Calculations on a CuInP2S6-type monolayer of CuBiP2S6 in its polar form (the polar form is taken with its dipole pointing up, doped by two symmetric gates, carriers at 300 K, atoms held fixed) with r2SCAN+rVV10 (remark: not checked against measurements; rough if the carriers fill a light pocket) yield a Fermi-level offset EF − Ev at a p-type sheet carrier concentration of 10×10¹³ cm⁻² of -20 meV, a Fermi-level offset EF − Ev at a p-type sheet carrier concentration of 3×10¹³ cm⁻² of 28 meV, a Fermi-level offset EF − Ev at a p-type sheet carrier concentration of 1×10¹³ cm⁻² of 60 meV, a Fermi level position with respect to the CBM for 1×10¹³ electrons/cm² of 3 meV and a Fermi level position with respect to the CBM for 3×10¹³ electrons/cm² of 54 meV.